Computed values

orthorhombic SnCdCu₂Te₂S₂ (Fmm2), substitutional N impurity at the Te site (N(Te)) / HSE06 / (0/−) level relative to the valence band maximum: 0.03 eV / (0/−) level's depth below the conduction band minimum: 0.53 eV
CuCdAlTe3 (Cm), V on Cu's site / HSE06 / (+/0) level relative to the valence band maximum: 1.17 eV / (+/0) level's depth below the conduction band minimum: 0.34 eV
monoclinic Bi₂Sr₂O₂Se₃ (C2/m), O-site vacancy (V(O)) / DD-RSH-CAM (remark: further charges may be stable) / (2+/0) level relative to the valence band maximum: 0.83 eV / (2+/0) level's depth below the conduction band minimum: 0.97 eV
rhombohedral SrLi₄P₂ (R3̄m), Sr-site vacancy (V(Sr)) / HSE06 / (2+/0) level relative to the valence band maximum: 0.27 eV
wurtzite ZnO (P63mc), F on O's site / HSE06 (remark: further charges may be stable) / (+/0) level relative to the valence band maximum: 2.49 eV
hexagonal W₃Te₂Se₄ (P6̄m2), substitutional F impurity at the Se site (F(Se)), on the 2g position, fractional coordinates 0, 0, 0.41 / HSE06 / (+/0) level relative to the valence band maximum: 0.06 eV / (+/0) level's depth below the conduction band minimum: 1.03 eV
monoclinic Al₂CaBa₂As₄ (C2/m), Ca-site vacancy (V(Ca)) / DD-RSH-CAM (remark: further charges may be stable) / (2+/0) level relative to the valence band maximum: 0.26 eV / (2+/0) level's depth below the conduction band minimum: 0.64 eV / (0/2−) level relative to the valence band maximum: 0.58 eV / (0/2−) level's depth below the conduction band minimum: 0.33 eV
monoclinic GaBiCa₂O₆ (P2₁/c), substitutional La impurity at the Ca site (La(Ca)) / r2SCAN with HSE06 band edges (remark: further charges may be stable) / (+/0) level relative to the valence band maximum: 2.72 eV
Nb2O2(SO4)3 (Pna21), W on Nb's site, site 4a at 0.06 0.12 0 / r2SCAN with HSE06 band edges / (+/0) level relative to the valence band maximum: 3.06 eV / (+/0) level's depth below the conduction band minimum: 1.69 eV
orthorhombic CuYCaTeSe₂ (Cmcm), Se-site vacancy (V(Se)) / DD-RSH-CAM (remark: further charges may be stable) / (2+/+) level relative to the valence band maximum: 0.67 eV / (2+/+) level's depth below the conduction band minimum: 1.07 eV / (+/0) level relative to the valence band maximum: 0.94 eV / (+/0) level's depth below the conduction band minimum: 0.81 eV
chalcopyrite SnZnP₂, substitutional Gd impurity at the Zn site (Gd(Zn)) / r2SCAN with HSE06 band edges (remark: 4f levels left out) / (+/0) level relative to the valence band maximum: 1.66 eV / (+/0) level's depth below the conduction band minimum: 0.01 eV
stannite-type ZnCu₂GeS₄, substitutional N impurity at the S site (N(S)) / HSE06 / (0/−) level relative to the valence band maximum: 0.50 eV / (0/−) level's depth below the conduction band minimum: 1.14 eV
alpha-ZnP₂O₆, substitutional C impurity at the O site (C(O)), 8f (0.15, 0.26, 0.19) / r2SCAN with HSE06 band edges / (4+/2+) level relative to the valence band maximum: 1.25 eV / (4+/2+) level's depth below the conduction band minimum: 5.83 eV / (2+/+) level relative to the valence band maximum: 2.23 eV / (−/2−) level relative to the valence band maximum: 4.33 eV / (−/2−) level's depth below the conduction band minimum: 2.75 eV
orthorhombic VYO₄ (Cmcm), substitutional Nd impurity at the Y site (Nd(Y)) / r2SCAN with HSE06 band edges (remark: further charges may be stable; 4f levels left out) / (2+/0) level relative to the valence band maximum: 0.75 eV / (2+/0) level's depth below the conduction band minimum: 4.13 eV
Rb2Zn2AsP (P-6m2), Zn vacancy, site 1f at 2/3 1/3 0.5 / HSE06 / (−/2−) level relative to the valence band maximum: 1.09 eV / (−/2−) level's depth below the conduction band minimum: 0.09 eV
rhombohedral perovskite AlLaO₃, substitutional F impurity at the O site neighboring a substitutional Mg impurity at the Al site (F(O)–Mg(Al)) / PBE0 (remark: a level of F_O–Mg_Al may be missing) / (2+/+) level relative to the valence band maximum: 0.46 eV / (+/0) level relative to the valence band maximum: 0.58 eV